Task: estimate the r2SCAN result for Y2Mg2Fe (I4/mmm).
Answer: unscreened Drude plasma frequency ħω_p 3.44 eV, minimum unscreened ħω_p over polarizations 2.62 eV, lowest plasmon energy 11.98 eV, plasmonic quality factor −ε1/ε2 at 633 nm 0.31, solar-weighted absorptance of an optically thick sample 39 % and daylight transmittance of a 10 nm film 26 %

Q: What does r2SCAN+U give for NH4NiGa2(PO4)3·2H2O (C2/c)?
A: The valence-band hole effective mass at an angle of 9° to a is 3.1 m_0, the mh* (∥ b) is 7.1 m_0 and the hole eff. mass (9° from ab-plane normal) is 18 m_0.

Task: estimate the r2SCAN+rVV10 result for Cs8In2O7 (P2_1/c).
Answer: mean atoms-in-molecules (AIM) basin volume for Cs 34.9 Å^3, mean atoms-in-molecules (AIM) basin volume for In 15.2 Å^3 and mean atoms-in-molecules (AIM) basin volume for O 18.3 Å^3

Q: What does r2SCAN give for Sr2Cu2TeSF2 (P4mm)?
A: The density-of-states mass of conduction electrons is 0.39 m_0, the effective conduction band density of states (300 K) is 6.1e+18 per cm³, the energy separation between the two lowest conduction bands is 0.41 eV, the effective mass (holes) is 0.82 m_0, the m*_DOS,h is 4.1 m_0 and the effective DOS Nv (T = 300 K) is 2.1e+20 per cm³.

Task: estimate the r2SCAN shifted to the HSE06 gap result for Ba2PtAmO6 (C2/m).
Answer: calculated onset–gap separation (E_onset − E_gap) 0.09 eV, direct-transition absorption onset at α = 10 × 10⁴ cm⁻¹ 2.37 eV, α at 589 nm (direct transitions only) 0.00 per μm and theoretical maximum power conversion efficiency of a 0.5 μm thick solar cell from direct absorption 18.2 %

Task: estimate the r2SCAN+U shifted to the HSE06 gap result for MgGa2VO6 (P1).
Answer: direct-transition absorption onset at α = 1 × 10⁴ cm⁻¹ 3.02 eV, calculated onset–gap separation (E_onset − E_gap) 0.06 eV, direct-transition absorption onset at α = 10 × 10⁴ cm⁻¹ 4.75 eV, α at 589 nm (direct transitions only) 0.00 per μm and theoretical maximum power conversion efficiency of a 0.5 μm thick solar cell from direct absorption 3.4 %

Q: What does r2SCAN+rVV10 give for Ba2CeZrS6 (P2_1/c)?
A: The mean atoms-in-molecules (AIM) basin volume for Ba is 27.0 Å^3, the mean atoms-in-molecules (AIM) basin volume for Ce is 18.0 Å^3, the mean atoms-in-molecules (AIM) basin volume for Zr is 12.4 Å^3 and the mean atoms-in-molecules (AIM) basin volume for S is 30.2 Å^3.

Q: What does r2SCAN+rVV10 give for TaMoTe4 (Pm)?
A: The calculated E_gap with SO coupling is 0.00 eV.